DFT results

r²SCAN+rVV10 gives Sb(0001) on a HfSiO4(101) substrate an interfacial separation of 2.73 angstrom.
As measured, Ir on Si has a Schottky barrier for electrons of 0.77 eV (300 K, n-type) and a Schottky barrier for holes of 0.25 eV ((001) face, laterally homogeneous, image-force corrected, I/V). r²SCAN with HSE06 band edges predicts that the interface between Ir and Si(111) has a barrier height ΦBn of 0.65 eV and a barrier height ΦBp of 0.47 eV.
r²SCAN+rVV10 predicts that Pm-3m SrTiO3(110) on P63/mmc YSF(10-10) has an ideal work of separation of 1.21 J m-2, a shortest interatomic distance across the interface of 1.94 angstrom and an interfacial dipole shift of -1.34 eV.
r²SCAN+rVV10 predicts that a Ti2AlC(0001)/AgSbF6(110) stack (remark: this method failed a lab check: work of separation) has an ideal work of separation of 5.25 J m-2.
r²SCAN+rVV10 with HSE06 band edges predicts that the TaAs(103)/InF3(10-14) interface (remark: this method failed a lab check: a barrier's change between two metals on one substrate) has a barrier height ΦBn of 0.75 eV and a barrier height ΦBp of 5.69 eV.
DFT-r2SCAN predicts that Si with an amorphous Y0.9La0.1O1.5 overlayer (remark: a learned potential made the glass; this method failed its lab check) has an insulator density of 5.035 g/cm3 and an optical dielectric constant of the insulator of 3.780.
r²SCAN with HSE06 band edges predicts that largely disordered AlTl on amorphous ZrO2 with 7 O/nm² between them (remark: a learned potential made the glass; doubtful) has a barrier height ΦBp of 4.044 eV.
r²SCAN+rVV10 with HSE06 band edges gives the InGaP2(112) [zincblende (110)]/ZnGeAs2(110) heterojunction, fit 2 (remark: not checked against measurements) a valence-band edge of InGaP2 above that of ZnGeAs2 of -0.48 eV and a conduction-band edge of InGaP2 above that of ZnGeAs2 of 0.28 eV.
r²SCAN with HSE06 band edges predicts that the interface between Pt2Sn3 and ZnO(0001) (remark: this method failed its lab check) has a barrier height ΦBn of -0.10 eV and a barrier height ΦBp of 2.60 eV.
r²SCAN+rVV10 gives Pnma TiB(001) on I-42d ZnSnSb2(100) (remark: this method failed a lab check: work of separation) an ideal work of separation of 2.36 J m-2.
HSE06 + spin-orbit coupling gives Hg0.0625Zn0.9375Se0.1875Te0.8125/In0.375Al0.625P0.125Sb0.875 on InAs(110) (remark: this method failed a lab check: barrier for electrons) a conduction-band edge of In0.375Al0.625P0.125Sb0.875 above that of Hg0.0625Zn0.9375Se0.1875Te0.8125 of 0.126 eV.
r²SCAN with hybrid band edges gives 4H-SiC with an amorphous GaYO3 overlayer (remark: a learned potential made the glass; this method failed a lab check: barrier for electrons) a conduction-band edge of GaYO3 above that of 4H-SiC of -0.238 eV.
r²SCAN+rVV10 gives R-3m BaGeF6(01-12) on R3m BaTiO3(11-20) an ideal work of separation of 1.05 J m-2, a shortest interatomic distance across the interface of 2.23 angstrom and an interfacial dipole shift of -0.15 eV.
r²SCAN+rVV10 predicts that a Ni3Se2(10-11)/GaSb(110) stack (remark: this method failed a lab check: work of separation) has an ideal work of separation of 0.83 J m-2.
r²SCAN+rVV10 gives NiAl(110) on a Li-terminated LiAlO2(101) substrate an interfacial separation of 2.08 angstrom.
r²SCAN with HSE06 band edges predicts that VN on BAs(110) (remark: this method failed a lab check: a barrier's change between two contacts on one III–V crystal; this method failed a lab check: a barrier's change between two nitrides or other such compounds on Si or Ge) has a barrier height ΦBn of 1.55 eV and a barrier height ΦBp of 0.21 eV.